tetragonal Cr2HfN3 in I4/mmm, no. 139 | LDA (remark: doubtful: it includes the strain energy of another functional's geometry) | formation energy -1.33 eV/atom
hexagonal Ag3Li in P63/mmc, no. 194 | revPBE | formation energy -0.14 eV/atom